First-principles data

[HSE06-D3(BJ)//r2SCAN+rVV10] clean MgO(100), ligand transfer O* + SF4 → O-SF3* + F*, which hands F to a top Mg atom (originally bonded to 5 O), 1.41 nm^2 surface supercell (remark: not checked against measurements): reactant adsorption energy before reaction (negative means binding) = -1.34 eV, energy of reaction, separated reactants to product = -0.94 eV, minimum ΔE_rxn over the sites sampled (separated reactants → product) = -1.10 eV
[RPBE//r2SCAN+rVV10] amorphous SiO2 surface bearing 4.1 OH groups per nm², reaction O-H* + SiH4 → O-SiH3* + H2 (first ligand exchange), periodic surface cell, 1.45 nm² (remark: not checked against measurements; one patch of a glass that a learned potential made): reactant adsorption energy (negative if bound) = 0.14 eV, overall reaction energy, from separated reactants to separated products = -0.54 eV, reaction energy from separated reactants to separated products, best site found = -0.58 eV, ΔE_rxn from the separated reactants to the adsorbed products, prior to desorption = -0.54 eV, product desorption energy = 0.00 eV
[ωB97M-V//r2SCAN+rVV10 with a CCSD(T) cluster correction] Si0.75Ge0.25(001)-2×1 with Cl surface coverage, in-plane lattice constant fixed to that of Si (ε = −1.0%), reaction GeH4(g) + Cl* → H* + GeH3Cl(g) (exchange with a surface group; the two bonds swap partners) at a surface Si atom, periodic surface cell, 2.36 nm² (remark: not checked against measurements; one random arrangement of the alloy): reactant adsorption energy (negative if bound) = -0.14 eV, overall reaction energy, from separated reactants to separated products = 0.24 eV, ΔE_rxn from the separated reactants to the adsorbed products, prior to desorption = 0.06 eV, product desorption energy = 0.18 eV
[HSE06-D3(BJ)//r2SCAN+rVV10 with a CCSD(T) cluster correction] Si(100)-(2×1):H with one H on each dimer atom, etch step H2O2(g) → H2O (near the surface, with no covalent bond to it) + O (on the site's own Si and its neighbour Si), with the surface's Si-Si (the named bond) parted (the first reaction of H2O2 near the Si-Si dimer bond of (*Ge)(*Si)(*SiH)SiH; Ge in place of one of the site's Si neighbours), 1.18 nm^2 surface supercell (remark: not checked against measurements): reactant adsorption energy before reaction (negative means binding) = -0.21 eV, energy of reaction, separated reactants to product = -5.53 eV